DFT results

| compound | space group | system | theory | remark | result |
|---|---|---|---|---|---|
| TaWMo₁₄ | P4/mmm | - | HSE06 | - | density of states within about 0.4 eV of the Fermi energy 0.413 states/eV per atom |
| In₂Ga₃P₄As (100) surface | Imm2 | 4.0 Å thick | HSE06 | - | theoretical band-gap energy 2.15 eV |
| Ba2AuGa3Ge4 | P-4m2 | neutral Ga vacancy (4-fold site), 30-atom cell, from the pure elements | HSE06 | doubtful: it includes the strain energy of another functional's geometry | formation energy E_f 0.19 eV |
| Pd3Ag5 | Cmmm | In substituting for Ag (site 2 of 3), 1 in 20 | HSE06 | - | density of states within about 0.4 eV of the Fermi energy 0.234 states/eV per atom |
| Y₂CoZn | P4/mmm | - | HSE06 | doubtful: it includes the strain energy of another functional's geometry | ΔEf -0.35 eV/atom |
| TbB₂ | - | film with its surfaces parallel to the (112̄0) planes, ca. 8 Å thick, outermost terbium exchanged for scandium | PBEsol | - | density of states within about 0.2 eV of the Fermi energy 1.154 states/eV per atom; electron spin polarization in an energy window around EF -73.18 %; maximum atom-resolved spin moment 6.059 μ_B |
| KNa₃OBr₂ | Immm | - | MACE-MPA-0 (machine-learned potential) | - | ΔEf -1.52 eV/atom |
| Pb₅SSe₃Te (010) surface | Cm | 8.7 Å thick | HISS | - | IP 5.23 eV |
| Ti₂Zn₅Si (100) surface | Pbam | 8.2 Å thick | r2SCAN | - | workfunction 3.54 eV |
| Zr3TiO8 | I-42m | neutral Zr vacancy (8-fold site), 24-atom cell, from the pure elements | r2SCAN | - | formation energy E_f 17.51 eV |
| Mn6Co6WGe5 | P-62m | far pair | HISS | doubtful: it includes the strain energy of another functional's geometry | energy change ΔE on forming the pair from isolated defects -0.679 eV |
| Sr2FeNbO6 | P21/c | (010) surface, 11.1 Å film | r2SCAN+rVV10 | not the ground state | E_vac − E_CBM 4.27 eV |